DFT results

## interstitial Cu in amorphous BN with sp²-hybridized bonding, charge +1, mean over cells
RPA on r2SCAN's orbitals results
remark: not checked against measurements; the glass is a bond-switching model; the guest binds to a flaw of the glass in some cells; may be too low, as a lower state was found; from 1 of 3 cells
Em − Em(r2SCAN) for migration 10 Å from the lowest site: 0.21 eV

## amorphous InGaZnO4 of low density (4.75 g/cm³), O atom (neighbours Ga at 1.86 Å (which has 4 O), Zn at 1.99 Å (4 O), In at 2.13 Å (5 O); 1.7 Å from the defect) at an O vacancy (charge +2; the missing O was bonded to 1 In, 1 Ga and 1 Zn; nearest metals Zn at 2.0 Å, In at 2.3 Å, Ga at 2.9 Å, Zn at 3.2 Å and Ga at 3.3 Å)
HSE06 on r2SCAN geometries results
remark: such values missed their lab check; a learned potential made the glass
¹⁷O quadrupolar coupling constant C_Q: 5.85 MHz
quadrupolar asymmetry: 0.51

## Si₂Cl₆ adsorbate on non-crystalline HfO₂ with an areal density of 6.7 OH groups per nm², coverage 0.84 per nm², reacted: split into Si2Cl5 (on O) and Cl (unbound), 1 Si-Cl bond opened
ωB97M-V//r2SCAN+rVV10 results
remark: not checked against measurements; one small patch, and a learned potential made the glass; other products may be lower
reactive adsorption energy E_ads vs. gas-phase adsorbate (more negative = stronger binding): -2.28 eV

## ZnF2(110), reaction Zn* + NH3(g) → Zn(NH3)* at a top Zn atom (originally bonded to 5 F), 1.65 nm² cell
HSE06-D3(BJ)//r2SCAN+rVV10 results
remark: not checked against measurements
ligand-uptake reaction energy: -1.52 eV

## 4H-silicon carbide, defect pair of interstitial H and interstitial N (Hᵢ–Nᵢ), 4H polytype, charge 0, Cs symmetry, local vibrational mode: the 8th highest of 8, mostly of atoms other than the defect's H and N, in a phonon gap
r2SCAN results
remark: its lab check passed, but had no case like this
mode frequency (harmonic): 651 cm-1

## bare Cu(110) following chlorine adsorption, 2.8 × 10¹⁴ cm⁻² Cl added, reaction Cl(g) → Cl(surface), 0.72 nm² cell
r2SCAN+rVV10 results
remark: this method missed its lab check
average ΔE of reaction over the coverage range from zero to the present coverage: -3.87 eV

## amorphous In-Ga-Zn oxide (In:Ga:Zn = 2:2:1), O atom (bonded to 2 Ga and 1 Zn; 3.03 Å from the defect) at interstitial H (charge +1; as a hydroxyl; nearest metals Ga at 2.3 Å, Zn at 2.6 Å, Ga at 2.9 Å, In at 3.1 Å and Ga at 3.2 Å)
r2SCAN results
remark: such values missed their lab check; a learned potential made the glass; includes a lasting rearrangement of the glass
¹⁷O quadrupolar coupling constant C_Q: 5.38 MHz
quadrupolar asymmetry: 0.20

## SrPtIn in Pnma, r2SCAN structure, axes b < a < c
r2SCAN + SOC + Boltzmann transport with a constant mean free path results
remark: not checked against measurements
relative resistivity change in a transverse magnetic field (orbital effect, averaged over three axes, B times mean free path of 100 T nm): 2.4 %
relative resistivity change in a transverse magnetic field (orbital effect, averaged over three axes, B times mean free path of 1000 T nm): 67 %
orbital Δρ∥/ρ0 averaged over three axes at Bℓ = 100 T·nm: 0.87 %
orbital Δρ∥/ρ0 averaged over three axes at Bℓ = 1000 T·nm: 20 %

## Si₃Ge (space group P-4m2) in which N replaces 2.08% of the Si atoms (7.5×10²⁰ cm⁻³), ordered alloy, periodic array of neutral dopants, site beside 4 Si, at the undoped r2SCAN lattice, site symmetry m, no spin-orbit coupling
r2SCAN results
remark: not checked against measurements; other states lie between the host-like edges
computed doped-minus-undoped band gap difference using the host-like band edges: 0.067 eV

## reaction Ni(acac)2(g) + 2 SiH3N(CH3)2(g) → NiSi2(s) + 2 CH3NCH2(g) + 3 C2H2(g) + 4 CO(g) + 8 H2(g), acac: acetylacetonate
RPBE//rev-vdW-DF2 results
remark: this method missed its lab check, putting depositions too far uphill
E_elec(products) − E_elec(reactants): 13.05 eV
Gibbs free energy change at 200 °C for gaseous reactants and products each at 1 bar: 1.84 eV
Gibbs free energy change at 300 °C for gaseous reactants and products each at 1 bar: -0.10 eV
Gibbs free energy change at 400 °C for gaseous reactants and products each at 1 bar: -2.06 eV

## O₂ interstitial in amorphous In-Zn oxide with a cation ratio of In:Zn = 1:1, charge -2, as a peroxide ion, with O bonded to Zn at 1.98 Å, In at 2.13 Å, and O bonded to Zn at 2.17 Å, In at 2.21 Å, Zn at 2.35 Å
r2SCAN results
remark: a learned potential made the glass
bond length d(O-O): 1.486 angstrom
highest harmonic vibrational frequency of the defect atoms (host fixed): 867 cm-1
Bader charge averaged over those O atoms: -0.73 e

## amorphous In-Ga-Zn-O (In:Ga:Zn = 1:4:1), Ga atom (with a share of the trapped electrons; neighbours O at 1.86, 1.89 and 1.97 Å; nearest metal In at 2.77 Å; 1.41 Å from the defect) at an O vacancy holding one H (charge -1; as H on metal; the missing O was bonded to 1 In and 2 Ga; nearest metals Ga at 1.4 Å, In at 1.9 Å, Ga at 2.1 Å, In at 3.4 Å and Ga at 3.5 Å)
r2SCAN results
remark: not checked against measurements; a learned potential made the glass; metals trap two of the electrons, and in HSE06 such forms are almost never as stable as charge +1; without the cell's charged background, about 0.2 eV higher per unit of positive charge; with the core hole its sign may differ
initial-state ΔBE(Ga 1s) vs. the Ga mean in the defect-free film: -0.23 eV
ΔEB(Ga 1s, initial state) with respect to the same site in the defect-free cell: 0.07 eV

## AlN(101̄0) slab with a single H adsorbed on every top-layer N and a single NH₂ on every top-layer Al, band of the bend of NH bonded to three Al (2 modes per cell) at the reacting site after the step N-H* + Hf(NEtMe)4 → N-Hf(NEtMe)3* + HNEtMe, 0.9 nm² cell
rev-vdW-DF2 results
remark: not checked against measurements; the product may have lower forms
integrated IR absorption intensity per cell, polarised along the surface normal: 0.7 km/mol

## Mo (110), bare, reaction Mo(CO)6 → Mo(CO)5* + CO* at a full inhibitor layer of butanethiol (bound by BuSH → C4H9S* + ½ H2; 5.9 per nm²), less one molecule per cell,, 1.54 nm² cell, gas at 10 Pa
transition-state theory on rev-vdW-DF2//r2SCAN+rVV10 results
remark: not checked against measurements; a higher saddle may lie on the way; from a constrained structure, not a true saddle; the inhibitors move aside, over an unknown barrier; the product can fall back, so it assumes a further step that takes 1 s; with estimated vibrations
log10(net TOF / s⁻¹) at 150 °C, without competing reactions: -0.7
log10(net TOF / s⁻¹) at 250 °C, without competing reactions: -3.5
log10(net TOF / s⁻¹) at 350 °C, without competing reactions: -5.4

## Ru(cyclo[CCHCHCHCH])Cp adsorbed on Ru(10-11)
rev-vdW-DF2 results
shortest adsorbate-surface Ru-Ru bond length: 2.52 angstrom
d(C_ads–Ru_surf), shortest: 2.09 angstrom
max. Ru-C bond length (adsorbate): 2.29 angstrom
length of the longest C-C bond within the adsorbed species: 1.49 angstrom

## a-In-Ga-O (cation ratio In:Ga = 1:1), O atom (of a hydroxyl; neighbours In at 2.07 Å (which has 4 O), In at 2.18 Å (5 O); H at 0.981 Å; 0.98 Å from the defect) at interstitial H (charge +1; as a hydroxyl; nearest metals In at 2.6 Å, In at 2.7 Å, Ga at 2.8 Å, In at 2.8 Å and Ga at 2.9 Å), 1 eV broadening, energy scale calibrated to ZnO's measured peak
r2SCAN with half a core hole results
remark: not checked against measurements; a learned potential made the glass
cross section at the 1st of 2 maxima in the O K-edge NEXAFS spectrum: 0.62 Mb
σ_abs at O K-edge peak 2 of 2: 1.55 Mb

## PtAl in No. 198, unsupported (110) film with a thickness of 1.03 nm, made, 18 atomic layers, both faces Al-terminated and cut 0.65 Å above the next Al/Pt layer, 300 K, current along [1-10]
RPBE on rescaled r2SCAN geometries results
remark: not checked against measurements
Sharvin conductance per unit width: 5.18 G₀/nm
G_ballistic/A: 0.383 ×10¹⁵ S/m²
conductance per unit cross section relative to bulk in the ballistic limit: 1.69
electrical conductivity normalized to the bulk value for the same constant relaxation time: 1.39

## otherwise hydrogen-terminated Si(110) surface, band of the antisymmetric stretch of H bonded to two Si (one mode per cell) at the reacting site after the step SiH2Cl* → SiH* + HCl(g) (at two bonded surface atoms (Si-SiH2Cl and Si-H)), 1.3 nm² cell
r2SCAN+rVV10 results
remark: not checked against measurements; this method's intensities are noisy on Si and Ge, and weak ones by twofold or more; the product may have lower forms
integrated IR absorption intensity per cell, polarised along the surface normal: 58 km/mol

## free pair of neutral barium and lanthanum atoms, lowest electronic state found, spin-unrestricted
scalar-relativistic r2SCAN results
number of unpaired electrons (nα − nβ) at r = 0.8 Å: 3
number of unpaired electrons (nα − nβ) at r = 0.9 Å: 3
number of unpaired electrons (nα − nβ) at r = 1 Å: 3
number of unpaired electrons (nα − nβ) at r = 1.1 Å: 3
number of unpaired electrons (nα − nβ) at r = 1.2 Å: 3
number of unpaired electrons (nα − nβ) at r = 1.3 Å: 3

## CH3 adsorbed on TiN(111), with a full layer of NH in the places of the next N, coverage 1.08 per nm², reacted: CH4 (with H from the surface, unbound)
vdW-DF2 results
remark: not checked against measurements; an idealized termination; other products may be lower
reactive adsorption energy E_ads vs. gas-phase adsorbate (more negative = stronger binding): -2.08 eV

## alpha-quartz SiO2 in P3221, Cr on Si's site, charge -2, spin 2, about C2 symmetry, nucleus: Si with 4 O at 1.55 to 1.65 Å, 3.12 Å from the atom with the most spin, mean of 2 alike
PBEsol on HSE06 geometries results
net unpaired spin inside the atomic Voronoi polyhedron: 0.008 electrons

## formation of RuH₄(PF₃)₃ from RuH₂(PF₃)₃ and H₂ by gas-phase oxidative addition
PBE0-D3(BJ)//ωB97X-D3(BJ) results
remark: the same calculation in ωB97M-V missed its lab check on transition metals' reaction enthalpies; a species has a lower, rearranged form
ΔH of reaction at 298 K: -62.4 kJ mol⁻¹

## gaseous CH2⁻, anion of: methylene
ωB97M-V//ωB97X-D3(BJ) results
ground-state spin multiplicity (2S + 1): 2

## iridium (Ir) in No. 225, in tension along [211], other stresses relaxed
r2SCAN results
lateral strain in the [011̄] direction at 1% elongation: -0.3 %
lateral strain in the [011̄] direction at 2.5% elongation: -0.6 %
lateral strain in the [011̄] direction at 5% elongation: -1.0 %

## polar orthorhombic (Pca21) HfO₂ with Zn on 9.38% of the cation sites and compensating vacancies on 4.69% of the O sites, stress-free, one quasi-random Hf29Zn3O61 cell
r2SCAN+rVV10 results
remark: not checked against measurements
computed band gap (counting any defect levels): 3.86 eV

## Rh in Fm-3m, free-standing 0.66 nm thick (111) film, 3 atomic layers, with 8 H atoms/nm² adsorbed in an ordered layer on the top face, 300 K, current along [10-1]
PBEsol on rescaled r2SCAN geometries results
remark: not checked against measurements; functionals differ widely on its moments
Sharvin conductance per unit width: 15.4 G₀/nm
G_ballistic/A: 1.82 ×10¹⁵ S/m²
conductance per unit cross section relative to bulk in the ballistic limit: 0.783
electrical conductivity normalized to the bulk value for the same constant relaxation time: 0.484
ballistic conductance relative to the clean film along the same crystal direction: 0.861

## gas-phase ion-pair formation e⁻ + TiF4(PMe3) → TiF4⁻ + PMe3⁺ + e⁻
PBE0-D3(BJ)//ωB97X-D3(BJ) results
remark: not checked against measurements
0 K thermochemical limit for the reaction: 6.73 eV

## α-TeO2 in P41212, Mg on Te's site
DD-RSH-CAM results
remark: the host's gap may be too wide
ε(-2/0) − Ev: 1.56 eV
Ec − ε(-2/0): 3.37 eV

## gaseous YCl, name: yttrium monochloride
ωB97X-D3(BJ) results
zero-point energy correction: 0.024 eV
vibrational wavenumber in the harmonic approximation: 390 cm-1

## Ru adatom on Au(100)
r2SCAN+rVV10 results
nearest Au neighbor distance in the transition-state geometry of the most favorable hop: 2.55 angstrom
height above the topmost atom of the clean surface at the saddle point of the lowest-barrier hop: 1.88 angstrom
Bader charge at the saddle point of the lowest-barrier hop: 0.44 e
magnitude of the adatom's Hirshfeld spin moment at the transition state of the lowest-barrier hop: 2.92 Bohr magnetons

## Al₃Hf in No. 139, substitutional O (O_Al) in the off-centre configuration, the 4d Al site, D022 structure
RPBE results
remark: not checked against measurements
formation energy relative to the most stable O site in the extreme Al-rich limit, where a native defect has zero formation energy: 2.70 eV
formation energy relative to the most stable O site in the extreme Hf-rich limit, where a native defect has zero formation energy: 1.25 eV
ΔEf relative to the most stable O site (midpoint chemical potentials): 1.61 eV

## antipolar Pbca Hf₀.₅Zr₀.₅O₂ (100) slab in vacuum (6 cation layers), indexed on a 10.0 × 5.2 × 5.1 Å cell, Hf and Zr in alternate planes, with 4 H2O taken up on each face per 27 Å² cell
r2SCAN+rVV10 results
remark: not checked against measurements
interlayer relaxation between cation layers 1 and 2 relative to the bulk (numbered from the surface, averaged over both faces): -0.2 %
interlayer relaxation between cation layers 2 and 3 relative to the bulk (numbered from the surface, averaged over both faces): 0.0 %
interlayer relaxation between cation layers 3 and 4 relative to the bulk (numbered from the surface, averaged over both faces): 0.1 %